Computed values

| Formula | System | Method | Remark | Gallium-69 contact hyperfine constant [MHz] | Anisotropic part (A∥ − a_iso)/2 of the ⁶⁹Ga hyperfine interaction [MHz] |
|---|---|---|---|---|---|
| gallium(III) nitride (GaN) | Hg_Ga, charge +1, spin 1, about Cs symmetry, nucleus: Ga with 4 N at 1.93 to 1.94 Å, 1.94 Å from the atom with the most spin, mean of 2 alike | PBEsol on HSE06 geometries | the isotropic part lacks core polarization | -27.1 | 0.83 |